DFT results

Q: What does MACE-MPA-0+D3(BJ) (machine-learned potential) give for NaLaZr2O6 (space group Fm-3m)?
A: The energy relative to the I-42m structure is 122.8 meV/atom.

Task: estimate the PBE+U result for Cu2HgS4Sn (space group I-4, No. 82) (remark: doubtful: it includes the strain energy of another functional's geometry).
Answer: energy relative to the I-42m structure 5.24 meV/atom

Q: What does vdW-DF-cx give for BaO6SrZr2 (space group P4/mmm, No. 123) (remark: doubtful: it includes the strain energy of another functional's geometry)?
A: The energy relative to the I-42m structure is 12.20 meV/atom.